compound; system; functional; remark; result
reaction Al(EtCp)I2* → Al(EtCp)I* + I* on Al/Co-terminated CoAl(110); -; r2SCAN+rVV10//rev-vdW-DF2; "this method puts whole depositions too far uphill; a bond is so stretched that an adsorbate may be little more than its pieces; the slab's lower magnetic state isn't used"; reaction energy (each species adsorbed separately) -0.09 eV
surface reaction cyclo[CH(SiCl)CHCHCHCH]* → cyclo[CH(Si)CHCHCHCH]* + Cl* on a C54-TiSi2(111) surface terminated by Si; -; RPBE//rev-vdW-DF2; not checked against measurements; reaction energy (each species adsorbed separately) 0.36 eV
Cl elimination from adsorbed cyclo[CH(SiCl2)CHCHCHCH] to adsorbed cyclo[CH(SiCl)CHCHCHCH] plus adsorbed Cl on the Si-terminated TaSi2(10-12) surface; -; rev-vdW-DF2; not checked against measurements; reaction energy (each species adsorbed separately) -0.17 eV
the reaction SiHF* → SiH* + F* on Ir(211); -; rev-vdW-DF2; not checked against measurements; reaction energy (each species adsorbed separately) -0.05 eV
amorphous HfO2 with 6.7 OH per nm²; "reaction [C5H7O2]* + Hf(NEtMe)4 → NEtMe* + [C5H7O2]Hf(NEtMe)3* (Hf(NEtMe)4 = tetrakis(ethylmethylamido)hafnium) at a full inhibitor layer of acetylacetone (enol) (bound by Hacac + OH* → C5H7O2* + H2O; 3.3 per nm²), 1.19 nm² cell"; HSE06-D3(BJ)//r2SCAN+rVV10; "not checked against measurements; a product has no bond to the surface, and might desorb; one patch of a glass that a learned potential made"; reaction energy (from the separated reactants to the adsorbed products) -0.62 eV
surface step CH3C(O)CHCHCHCH* + O* → CH3C(O)CHCHCHC* + OH* on the (0001) face of ruthenium; -; optB88-vdW//rev-vdW-DF2; not checked against measurements; reaction energy (each species adsorbed separately) 0.36 eV
reaction Pt(MeCp)(CH2)(CH3)2* → Pt(MeCp)(CH3)2* + CH2* on Si-terminated PtSi(011) (axes b < a < c); -; RPBE//rev-vdW-DF2; this method puts whole depositions too far uphill; reaction energy (each species adsorbed separately) -0.20 eV
otherwise unpassivated GaN(11-20) surface; reaction C2H5* + H* → C2H6(g) (recombinative desorption) at two bonded surface atoms (Ga-C2H5 and N-H), periodic surface cell, 1.14 nm²; RPBE//r2SCAN+rVV10; not checked against measurements; "reaction energy (to the separated products) 0.21 eV; reaction energy (to the adsorbed products, before desorption) 0.44 eV; desorption energy of the gaseous product -0.23 eV"
dissociation of adsorbed MoO(OH)Cl2 into adsorbed MoO(OH)Cl and Cl on Mo/N-terminated β-Mo2N(001); -; optB88-vdW//rev-vdW-DF2; this method puts whole depositions too far uphill; reaction energy (each species adsorbed separately) 0.17 eV
reaction H2* + F* → HF* + H* on Mo(110) precovered with 8.0 O per nm²; cell cross-section 1.12 nm^2; RPBE//rev-vdW-DF2; not checked against measurements; reaction energy (each species adsorbed separately) 0.43 eV
the reaction SiCl2N(C(CH3)(NCH(CH3)2))(CH(CH3)2)* → iPr-amd* + SiCl2* on Si-terminated CoSi2(111); iPr-amd: N,N'-diisopropylacetamidinate; r2SCAN+rVV10//rev-vdW-DF2; not checked against measurements; reaction energy (each species adsorbed separately) -0.15 eV
surface step CH3CH* + O* → CH2CH* + OH* on the (111) face of platinum; -; r2SCAN+rVV10//rev-vdW-DF2; not checked against measurements; reaction energy (each species adsorbed separately) -0.21 eV
the reaction OH* → H* + O* on Rh(111); -; rev-vdW-DF2; not checked against measurements; reaction energy (each species adsorbed separately) -0.29 eV
clean W(110); "reaction MoCl5 → MoCl4* + Cl* at a full inhibitor layer of butyl(dimethylamino)dimethylsilane (bound by SiMe2(nBu)(NMe2) → SiC8H20N* + ½ H2; 2.0 per nm²), less one molecule per cell,, simulation cell cross-section 1.48 nm²"; rev-vdW-DF2//r2SCAN+rVV10; "not checked against measurements; other bonds change too"; reaction energy (from the separated reactants to the adsorbed products) -6.34 eV
OH-terminated amorphous SiO2 (4.1 OH nm⁻²); "reaction [C2H3O2]* + Mo(NtBu)2(NMe2)2 → NMe2* + [C2H3O2]Mo(NtBu)2(NMe2) (Mo(NtBu)2(NMe2)2 = bis(tert-butylimido)bis(dimethylamido)molybdenum) at a full inhibitor layer of acetic acid (bound by AcOH + OH* → C2H3O2* + H2O; 3.4 per nm²), less one molecule per cell,, simulation cell cross-section 1.45 nm²"; r2SCAN+rVV10; "not checked against measurements; one patch of a glass that a learned potential made; the slab has a lower form"; reaction energy (from the separated reactants to the adsorbed products) -1.07 eV
reaction HCN* → CH* + N* on Si-terminated ZrSi2(021) (axes c < a < b); -; rev-vdW-DF2; not checked against measurements; reaction energy (each species adsorbed separately) -1.09 eV